ScSbO4 (space group P21/c) / MACE-MPA-0 (machine-learned potential) / VRH shear modulus G 90.07 GPa / isotropic Young's modulus in the Voigt–Reuss–Hill (VRH) scheme 229.1 GPa / Poisson's ratio from the Hill-averaged bulk and shear moduli 0.272 / speed of sound (longitudinal, polycrystalline) 7.421 km/s / transverse wave speed cT in a polycrystalline solid 4.153 km/s / θD from elastic constants 597.4 K
Ag3Te2 (space group P4mm) / SevenNet-0 (machine-learned potential) / VRH shear modulus G 6.16 GPa / isotropic Young's modulus in the Voigt–Reuss–Hill (VRH) scheme 17.63 GPa / second-order elastic constant C11 56.63 GPa / second-order elastic constant C12 33.49 GPa / second-order elastic constant C13 37.12 GPa / second-order elastic constant C33 60.31 GPa
SrMg2H6 (space group P-31m) / DFT-PBEsol / VRH shear modulus G 20.86 GPa / isotropic Young's modulus in the Voigt–Reuss–Hill (VRH) scheme 52.99 GPa / second-order elastic constant C11 76.34 GPa / second-order elastic constant C12 26.10 GPa / second-order elastic constant C13 22.97 GPa
Hf5Cr (space group Cmmm) / PET-OMat-S (machine-learned potential) / VRH shear modulus G 45.06 GPa / isotropic Young's modulus in the Voigt–Reuss–Hill (VRH) scheme 118.0 GPa / Poisson's ratio from the Hill-averaged bulk and shear moduli 0.309 / speed of sound (longitudinal, polycrystalline) 3.579 km/s / transverse wave speed cT in a polycrystalline solid 1.880 km/s / θD from elastic constants 228.7 K
Ca2MgO3 (space group P-3m1) / MACE-MPA-0 (machine-learned potential) / VRH shear modulus G 75.30 GPa / isotropic Young's modulus in the Voigt–Reuss–Hill (VRH) scheme 185.4 GPa / second-order elastic constant C11 209.7 GPa / second-order elastic constant C12 73.31 GPa / second-order elastic constant C13 55.81 GPa / second-order elastic constant C33 244.5 GPa
Cs2CaO2 (space group P-3m1) / PET-OMat-S+D3(BJ) (machine-learned potential) / VRH shear modulus G 34.72 GPa / isotropic Young's modulus in the Voigt–Reuss–Hill (VRH) scheme 69.29 GPa / second-order elastic constant C11 83.56 GPa / second-order elastic constant C12 21.72 GPa / second-order elastic constant C13 -3.69 GPa / second-order elastic constant C33 37.43 GPa
FrKBr2 (space group R-3m) / PET-MAD-S 1.6+D3(BJ) (machine-learned potential) / VRH shear modulus G 6.99 GPa / isotropic Young's modulus in the Voigt–Reuss–Hill (VRH) scheme 17.68 GPa / second-order elastic constant C11 21.11 GPa / second-order elastic constant C12 6.14 GPa / second-order elastic constant C13 9.21 GPa / second-order elastic constant C33 21.91 GPa
Ni5Al2 (space group R-3m) / EAM (force field) / VRH shear modulus G 35.92 GPa / isotropic Young's modulus in the Voigt–Reuss–Hill (VRH) scheme 97.85 GPa / second-order elastic constant C11 203.9 GPa / second-order elastic constant C12 90.67 GPa / second-order elastic constant C13 62.83 GPa / second-order elastic constant C33 223.7 GPa
RbNaMg2P2 (space group P4mm) / PET-MAD-S 1.6+D3(BJ) (machine-learned potential) / VRH shear modulus G 18.76 GPa / isotropic Young's modulus in the Voigt–Reuss–Hill (VRH) scheme 45.68 GPa / second-order elastic constant C11 84.79 GPa / second-order elastic constant C12 4.87 GPa / second-order elastic constant C13 15.90 GPa / second-order elastic constant C33 26.94 GPa
AgIn3As2Se2 (space group P-4m2) / DFT-r2SCAN / VRH shear modulus G 19.63 GPa / isotropic Young's modulus in the Voigt–Reuss–Hill (VRH) scheme 52.52 GPa / second-order elastic constant C11 89.23 GPa / second-order elastic constant C12 28.85 GPa / second-order elastic constant C13 44.92 GPa / second-order elastic constant C33 70.36 GPa
BaSrCaB2O6 (space group Cm) / DFT-PBEsol / VRH shear modulus G 39.08 GPa / isotropic Young's modulus in the Voigt–Reuss–Hill (VRH) scheme 102.5 GPa / max. Γ phonon freq. (computed cell) 1240 cm⁻¹ / ΔE_mix vs. C2/m Ba2CaB2O6 and C2/m Sr2CaB2O6 8.515 meV atom⁻¹ / Poisson's ratio from the Hill-averaged bulk and shear moduli 0.311 / speed of sound (longitudinal, polycrystalline) 5.662 km/s
Fe2Bi2O7 (space group C2/m) / DFT-PBEsol / VRH shear modulus G 23.27 GPa / isotropic Young's modulus in the Voigt–Reuss–Hill (VRH) scheme 59.23 GPa / highest spin moment of any atom 2.228 Bohr magnetons / Poisson's ratio from the Hill-averaged bulk and shear moduli 0.273 / speed of sound (longitudinal, polycrystalline) 3.451 km/s / transverse wave speed cT in a polycrystalline solid 1.929 km/s